Computed values

When gaseous RuFCl⁺ (quartet, cation of: chlorofluororuthenium) is calculated with ωB97X-D3(BJ), the distance between the ruthenium and fluorine atoms is 1.773 Å, the distance between the ruthenium and chlorine atoms is 2.108 Å and the Cl–Ru–F angle is 116 °.

When the reaction NH3(g) + H* → NH2* + H2(g) (exchange with a surface group; the molecule's H atom bonds to the surface group's H atom, and the rest of the molecule stays on the surface) at a surface Ga atom on otherwise bare GaN(11-20) (surface cell area 1.14 nm²) is calculated with rev-vdW-DF2//r2SCAN+rVV10 (remark: not checked against measurements; a higher saddle may lie on the way; the barrier may be largely the molecule's release from another site; the saddle covers only a later part of the step), the ΔE‡ (from the adsorbed state) is 1.64 eV, the TS energy vs. separated reactants is -0.12 eV, the reverse activation energy from the adsorbed products is 0.03 eV and the overall activation energy, largest rise from any state to a later one, with desorption included is 1.64 eV.

We ran scalar-relativistic MP2 on an isolated pair of neutral Rb and La atoms (lowest electronic state found, head-on collision, by centre-of-mass energy) (remark: not checked against measurements) and found that its classical turning point at 1000 eV is 0.701 Å and its classical turning point at 3000 eV is 0.4959 Å.

When gaseous CoCp (name: (cyclopentadienyl)cobalt) is calculated with binary-encounter-Bethe (BEB) theory on Hartree-Fock orbitals with an ωB97M-V threshold (remark: not checked against measurements; Hartree-Fock's electronic state may differ from DFT's), the electron-impact ionization rate constant (Maxwellian EEDF, Te = 2 eV) is 1e-15 m³/s, the electron-impact ionization rate constant (Maxwellian EEDF, Te = 3 eV) is 5.3e-15 m³/s, the electron-impact ionization rate constant (Maxwellian EEDF, Te = 5 eV) is 2.5e-14 m³/s and the electron-impact ionization rate constant (Maxwellian EEDF, Te = 10 eV) is 1.1e-13 m³/s.

We ran r2SCAN+rVV10//rev-vdW-DF2 on the reaction CHCHC* → CHC* + CH* on Al-terminated RuAl(100) (remark: not checked against measurements) and found that its reaction energy relative to isolated adsorbed species, without coadsorbate interactions is 1.02 eV.

When gaseous SnHI⁺ (doublet, cation of: hydridoiodotin) is calculated with ωB97X-D3(BJ), the Sn Hirshfeld charge is 0.77 e, the H Hirshfeld charge is 0.02 e, the I Hirshfeld charge is 0.21 e, the Hirshfeld spin on Sn is 0.56, the Hirshfeld spin on H is 0.18 and the Hirshfeld spin on I is 0.25.

We ran r2SCAN on an O atom (bonded to 1 In and 2 Ga; 2.85 Å from the defect) at an O vacancy holding one H (charge +1; as H on metal; the missing O was bonded to 2 In, 1 Ga and 1 Zn; nearest metals Ga at 1.9 Å, In at 2.4 Å, In at 2.5 Å, Zn at 2.6 Å and In at 3.4 Å) in a-InGaZnO (In:Ga:Zn = 3:1:1) (remark: not checked against measurements; a learned potential made the glass; without the cell's charged background, about 0.2 eV higher per unit of positive charge; with the core hole its sign may differ) and found that its initial-state chemical shift of the O 1s binding energy from its mean in the defect-free film is 0.28 eV and its initial-state contribution to the O 1s binding energy shift, referenced to the same atom with no defect present is 0.10 eV.

When a Ga atom (bonded to 4 O; 3.85 Å from the defect) at an O vacancy (charge +2; the missing O was bonded to 2 In and 2 Zn; nearest metals Zn at 2.3 Å, In at 2.5 Å, Zn at 3.1 Å, Ga at 3.3 Å and In at 3.3 Å) in low-density a-InGaZnO4 model with ρ = 5.24 g·cm⁻³ is calculated with LAK on r2SCAN geometries (remark: such values missed their lab check; a learned potential made the glass), the gallium-71 quadrupolar coupling C_Q is 15.7 MHz.

We ran r2SCAN+rVV10 on antipolar orthorhombic (Pbca) ZrO2 with Al on 6.25% of the cation sites and compensating vacancies on 1.56% of the O sites (clamped to the polar phase's (111) plane at -2% biaxial strain, in its own lowest orientation, one quasi-random Zr30Al2O63 cell) and found that its mean Bader charge on Al atoms is 2.59 e, its mean Bader charge on Zr atoms is 2.68 e and its mean Bader charge on O atoms is -1.36 e.

When an In atom (bonded to 6 O; 3.73 Å from the defect) at an O vacancy holding one H (charge +1; as H on metal; the missing O was bonded to 1 In, 1 Ga and 2 Zn; nearest metals Zn at 1.9 Å, Zn at 1.9 Å, In at 2.3 Å, Ga at 2.9 Å and Ga at 3.6 Å) in amorphous In-Ga-Zn oxide (In:Ga:Zn = 1:1:2) is calculated with r2SCAN (remark: not checked against measurements; a learned potential made the glass; without the cell's charged background, about 0.2 eV higher per unit of positive charge; with the core hole its sign may differ), the initial-state chemical shift of the In 1s binding energy from its mean in the defect-free film is 0.18 eV and the initial-state contribution to the In 1s binding energy shift, referenced to the same atom with no defect present is 0.20 eV.

When a free-standing (100) film of 6 cation layers cut from antipolar orthorhombic (Pbca) ZrO2 (indexed on a 10.1 × 5.3 × 5.1 Å cell, 1×2 cell, bare) is calculated with r2SCAN+rVV10 (remark: this method missed its lab check), the relative change in interlayer spacing from the bulk value for cation layers 1 and 2 (layer 1 at the surface, mean of the two faces) is -2.1 %, the relative change in interlayer spacing from the bulk value for cation layers 2 and 3 (layer 1 at the surface, mean of the two faces) is 0.2 % and the relative change in interlayer spacing from the bulk value for cation layers 3 and 4 (layer 1 at the surface, mean of the two faces) is -0.2 %.

We ran RPBE//rev-vdW-DF2 on BH3 adsorbed on Ir(111) precovered with 13.6 F per nm² (1.03 nm² cell) (remark: the same calculation in rev-vdW-DF2 missed its lab check on clean surfaces) and found that its adsorption energy ΔE_ads (exothermic negative) is 0.12 eV.

We ran r2SCAN+rVV10 on an isolated Rh adatom on Cl-covered Si(111) (Cl bound 1:1 to the top-layer Si atoms) (remark: this method missed its lab check on metal adatoms; may depend on the cell and k-mesh; one such structure, met by chance) and found that its ΔE_ads relative to the free atom, after incorporation into or rearrangement of the surface is -4.758 eV.

When a Si vacancy near the pseudomorphic Si0.75Ge0.25/Si(001) interface (2.0 Å into Si from interface 1, 4-fold Si-coordinated site) is calculated with HSE06 (remark: one site in one model), the net spin moment, q = +1 is 1 Bohr magnetons, the d(Si–Si), shortest across the vacancy in the +1 charge state is 2.96 Å and the max. Hirshfeld spin per atom (Si, q = +1) is 0.44 Bohr magnetons.

We ran ωB97M-V/SMD//B3LYP-D4 on the fourth transition state in the aqueous cleavage of the Si-O bond of Si(OSiH3)(OH)2-OSiH3 (a cluster model of SiO2) by water (helped by NH4⁺) (3 further explicit waters, etchant at 1 mol/L, associative path; at this point: Si-O breaks) and found that its Si-O WBO (bond to leaving group) is 0.24, its intrinsic atomic orbital partial charge on the central silicon atom is 1.89 e and its q_IAO(leaving O) is -0.86 e.

When the reaction O-[C4H12NSi]* + HfCp2Me2 → O-Hf(C5H5)2Me* + [C4H12NSi]Me (HfCp2Me2 = bis(cyclopentadienyl)dimethylhafnium) at a full inhibitor layer of bis(dimethylamino)dimethylsilane (bound by SiMe2(NMe2)2 + H* → SiC4H12N* + C2H7N; 2.1 per nm²), less one molecule per cell, on a-SiO2 with an OH site density of 4.1 sites/nm² (1.45 nm² surface unit cell) is calculated with rev-vdW-DF2//r2SCAN+rVV10 (remark: not checked against measurements; one patch of a glass that a learned potential made; the reference layer relaxed to a lower form; the slab has a lower form), the reaction energy to the adsorbed products, relative to the separated reactants is -0.25 eV and the reaction energy between isolated reactants and isolated products is -0.29 eV.

When CO(ads) on CoSi2(110) with Co/Si termination is calculated with detailed balance with unit sticking on RPBE//rev-vdW-DF2 (remark: the same calculation in rev-vdW-DF2 missed its lab check on binding energies), the log10(k_des/s⁻¹) at 200 °C is 1.7, the log10(k_des/s⁻¹) at 300 °C is 4.1 and the log10(k_des/s⁻¹) at 400 °C is 5.8.

When Pt(CH2CHCH2)2(ads) → Pt(CH2CHCH2)(CH2CHCH)(ads) + H(ads) on Si-terminated PtSi(011) (axes b < a < c) is calculated with optB88-vdW//rev-vdW-DF2 (remark: the same calculation in rev-vdW-DF2 missed its lab check; the barrier may be too low, as DFT didn't follow the whole path), the barrier height from the adsorbed reactant to the transition state is 1.03 eV and the apparent activation energy relative to the gas-phase reactant is -2.90 eV.

We ran scalar-relativistic PBE0 on the isolated neutral Li–Si diatomic system (lowest-energy state found, classical scattering from the repulsive branch, as a function of c.m. collision energy) (remark: not checked against measurements) and found that its transport cross section at 100 eV is 1.36 Å², its transport cross section at 300 eV is 0.649 Å², its transport cross section at 1000 eV is 0.219 Å² and its transport cross section at 3000 eV is 0.0659 Å².

When an O atom (bonded to 1 In, 1 Ga and 2 Zn; 2.50 Å from the defect) at interstitial H (charge -1; as a hydroxyl; nearest metals In at 2.3 Å, Zn at 2.5 Å, In at 2.6 Å, Zn at 2.8 Å and In at 2.9 Å) in a-InGaZnO (In:Ga:Zn = 4:2:3) is calculated with HSE06 on r2SCAN geometries (remark: such values missed their lab check; a learned potential made the glass; metals trap two of the electrons, and in HSE06 such forms are almost never as stable as charge +1; includes a lasting rearrangement of the glass), the ¹⁷O quadrupole coupling constant (C_Q) is -3.04 MHz.

When Sn-for-Ga substitution with extra F near the interface of a-SiO2 capping a-InGaZnO4 (model 2) (3.9 Å deep in a-InGaZnO4, measured from interface 1) is calculated with HSE06 (remark: one site in one model), the net spin moment, q = 0 is 0.00 Bohr magnetons.

When near-interfacial H_i defect in an a-Al2O3/a-In3GaZn2O8 stack (z = 0.5 Å into a-In3GaZn2O8 (z = 0 at interface 1), nearest bonded atoms 1 O at q = +1, 1 In and 1 Zn at q = -1) is calculated with r2SCAN (remark: one site in one model; a metastable level in HSE06; the glass itself may hold the carrier; the same calculation in HSE06 missed its lab check), the ε(0/-1) − E_VBM, a-In3GaZn2O8 is 0.63 eV.

We ran HSE06 on Cl on Bi's site in free-standing monolayer BiOCl (remark: the same atoms are lower as another defect; one charge is never the lowest in HSE06 (negative U); such values missed their lab check) and found that its (-/2-) thermodynamic transition level above the valence band edge is 1.15 eV, its (-/2-) thermodynamic transition level below the conduction band edge is 2.62 eV and its absolute (-1/-2) transition level (vacuum level = 0) is -7.03 eV.

When an antiparallel bilayer of GaS in AbbA CbbC stacking (sites labeled bottom to top, uppercase for anions and lowercase for cations) is calculated with rev-vdW-DF2 with spin-orbit coupling (remark: not checked against measurements), the E_VBM − E_vac (top-side vacuum, k at 0.17 of Γ→K) is -6.128 eV, the layer-projected weight of the valence band maximum (VBM) on layer 1 from the bottom is 50 %, the layer-projected weight of the valence band maximum (VBM) on layer 2 from the bottom is 50 %, the E_CBM(Γ) − E_vac (top side) is -4.102 eV, the contribution of layer 1 from the bottom to the conduction band minimum is 50 % and the contribution of layer 2 from the bottom to the conduction band minimum is 50 %.

When a S atom occupying a Si lattice site (S_Si) in titanium silicide TiSi2 (space group #70) (lattice parameters ordered a < b < c) is calculated with PBEsol + defect scattering theory (remark: not checked against measurements), the isotropic average of the dilute-limit defect resistivity per at.% is 4.79 μΩ cm per at.%.

When an O atom (neighbours In at 2.11 Å (which has 5 O), In at 2.12 Å (6 O), In at 2.14 Å (6 O); 2.59 Å from the defect) at interstitial H (charge -1; as H on metal; nearest metals Zn at 1.8 Å, In at 2.0 Å, In at 2.1 Å, Zn at 3.2 Å and In at 3.3 Å) in a-InGaZnO (In:Ga:Zn = 10:1:1) is calculated with LAK ΔSCF on r2SCAN geometries (remark: not checked against measurements; a learned potential made the glass; usually not the lowest form at this charge; without the cell's charged background, about 0.2 eV higher per unit of positive charge), the core-electron binding energy shift ΔCEBE of O 1s from the O mean in the defect-free film is -0.78 eV.

When the dissociation of Mo(NH2)F4* into MoF4* and NH2* on Mo/N-terminated β-Mo2N(001) is calculated with rev-vdW-DF2 (remark: this method puts whole depositions too far uphill), the reaction energy relative to isolated adsorbed species, without coadsorbate interactions is 0.13 eV.

We ran r2SCAN+rVV10 on the reaction benzotriazole → C6H4N3* + H* (by N-H scission) on clean (110) facet of Mo (1.12 nm² surface unit cell) (remark: this method missed its lab check on barriers) and found that its barrier height measured from the adsorbed state is 0.99 eV and its apparent activation energy relative to the separated reactants is -3.10 eV.

When the reaction AsH3(g) → AsH2* + H* (dissociative adsorption) at the two atoms of one dimer (bare Si and bare Si) on clean 2×1 surface of pseudomorphic Si0.75Ge0.25(001) with the Si in-plane lattice parameter (in-plane strain −1.0%) (surface cell area 2.36 nm²) is calculated with RPBE//r2SCAN+rVV10 (remark: not checked against measurements; one random arrangement of the alloy), the energy of adsorption before reaction, with negative values for bound states is -0.40 eV and the reaction energy ΔE, separated reactants → product is -1.79 eV.

When an ordered monolayer of the phosphonic acid C4H11O3P (R-PO(OH)2 → RPO3H* + H*, R = butyl, H* on a surface anion) on bare wurtzite ZnO(10-10) is calculated with BEEF-vdW on rev-vdW-DF2 geometries (remark: this kind of calculation missed its lab check; at one density or more, a proton has passed between the heads, so the equation gives their average form; at one density or more, protons moved, so the layer isn't quite the equation's product), the SAM packing density with the lowest energy per adsorbate (2.39 vs 2.98 vs 3.98) is 2.98 molecules/nm².

When one N atom replacing one O atom in amorphous In-Ga-Zn oxide (In:Ga:Zn atomic ratio 2:3:1) (charge +1, as N bonded to an O, with O bonded to Ga at 2.01 Å, In at 2.12 Å, In at 2.37 Å, and N bonded to Ga at 1.95 Å, Zn at 1.98 Å, In at 2.18 Å) is calculated with r2SCAN (remark: a learned potential made the glass), the d(O–N) is 1.574 Å, the maximum harmonic wavenumber ν̃_max of the defect atoms, host held fixed is 731 cm-1, the Bader charge of that O is -0.95 e and the Bader charge of that N is -0.91 e.

When the sixth intermediate in the aqueous cleavage of the Si-N bond of Si(NH2)3-N(SiH3)2 (a cluster model of silicon nitride) by water (helped by NH4⁺) (3 further explicit waters, etchant at 1 mol/L, associative path; at this point: adduct) is calculated with B3LYP-D4/C-PCM, the Si–N distance to the leaving group is 2.039 Å.